{"formula": "monoclinic zirconium dioxide", "sg": "P2₁/c", "case": "Sc-C pair (Sc_Zr–C_O), charge +1, spin 1, on the O site with 3 Zr at a mean 2.09 Å, about C1 symmetry, nucleus: Zr with 6 O at 2.04 to 2.33 Å and 1 C at 2.46 Å, 2.46 Å from the atom with the most spin", "xc": "PBEsol on HSE06 geometries", "remark": "the sign means little, as η is near 1", "CQ(⁹¹Zr) [MHz]": -37.0}
{"formula": "HfZrO4", "sg": "Pc", "case": "Sr on Hf's site next to Sr on Hf's site, polar orthorhombic phase, Hf and Zr in alternate (001) planes, charge -1, spin 1/2, about C1 symmetry, nucleus: Zr with 7 O at 2.02 to 2.29 Å, 3.99 Å from the atom with the most spin", "xc": "PBEsol on HSE06 geometries", "remark": "this charge is never the stable one", "CQ(⁹¹Zr) [MHz]": 23.0, "site spin magnetisation (Voronoi-cell integration) [electrons]": 0.011}
{"formula": "wurtzite AlN", "sg": "P63mc", "case": "Ca on Al's site next to Zr on Al's site, charge -1, spin 1/2, about Cs symmetry, nucleus: Zr with 5 N at 2.07 to 2.73 Å, part of the defect and with the most spin", "xc": "hybrid DFT (HSE06)", "remark": "not checked against measurements", "CQ(⁹¹Zr) [MHz]": -12.9, "electric field gradient asymmetry parameter": 0.41}